DFT results

- YCo3B2 (P6/mmm), at 15 GPa: WC density of states within about 0.2 eV of the Fermi energy 0.497 states/eV per atom